First-principles data

| formula | space group | system | theory | remark | result |
|---|---|---|---|---|---|
| rocksalt SnTe | - | - | PET-MAD-S 1.6 (machine-learned potential) | - | total energy with respect to the I4/mmm structure -25.78 meV atom⁻¹ |
| cubic CuLaO₃ | Pm3̄m | 8 GPa | vdW-DF3-opt2 | - | near-Fermi-level density of states (DOS, window half-width ≈ 0.2 eV) 0.216 states/eV per atom |
| trigonal Hf₃SSe₂Te₃ | P3m1 | +1.6% (0001) biaxial strain | r2SCAN+rVV10 | - | near-Fermi-level density of states (DOS, window half-width ≈ 0.2 eV) 0.155 states/eV per atom; elastic strain energy 4.522 meV atom⁻¹; mean biaxial stress (tension positive) 1.811 GPa |
| triclinic PPbF₇ | P1̄ | - | r2SCAN+rVV10 | - | average electron effective mass 1.26 m_0 |
| tetragonal GaPb₂NaO₄ | I4̄2m | - | GGA-PBEsol | doubtful | static relative permittivity 18.2 |
| rhombohedral Ni₃Co₃Ru | R3m | - | PET-OMat-S (machine-learned potential) | - | isotropic shear modulus μ (Hill approximation) 102.9 GPa; E_Hill 261.1 GPa; C11 360.5 GPa; C12 129.4 GPa; C13 86.77 GPa; C33 363.5 GPa |
| rhombohedral Al₆SbAs₅ | R3 | - | GGA-PBEsol | - | E_form -0.36 eV/atom |
| Al7P2As2Sb3 | R3m | - | r²SCAN | - | volumetric mass density 3.654 g cm⁻³; nearest-neighbor distance averaged over all atoms 2.476 angstrom; a-axis length 4.122 angstrom; lattice parameter c 70.97 angstrom; average Al-site bond length (4 nearest neighbors) 2.531 angstrom |
| Ti3VC4 | Cmmm | - | GFN1-xTB (tight binding) | - | lowest optical phonon frequency at Γ (imaginary shown as negative) 193.8 cm-1 |
| tetragonal Zn₂Ir₂TiZrMg₂ | P4̄m2 | - | SevenNet-0 (machine-learned potential) | - | volume 16.4 A^3/atom |
| tetragonal Sn₂NbTaY₂ | P4̄m2 | - | GGA-PBEsol | - | near-Fermi-level density of states (DOS, window half-width ≈ 0.2 eV) 1.037 states/eV per atom |
| tetragonal FeMnV₂Ta₄ | P4/mmm | - | SevenNet-0 (machine-learned potential) | - | C44 37.52 GPa; Hill-averaged Poisson ratio 0.400; aggregate compressional wave velocity VP 4.690 km s⁻¹; polycrystalline transverse sound velocity 1.914 km s⁻¹; elastic-constant Debye temperature TD 262.3 K |
| LuAgO2 | P63/mmc | - | GGA-PBEsol | - | theoretical Eg^dir 2.356 eV |
| MgAgZn2Se4 | Ama2 | - | r2SCAN+SOC | doubtful: it includes the strain energy of another functional's geometry | energy relative to the I4̄2m ordering -12.60 meV atom⁻¹ |
| ZnMg5Se4Te2 | P3m1 | - | PET-OMat-S (machine-learned potential) | - | lowest optical phonon frequency at Γ (imaginary shown as negative) 24.35 cm-1 |
| zircon-type ScVO4 | I41/amd | +2% biaxial strain in the (001) plane | HSE | - | relative change in the (001) interplanar spacing -1.273 % |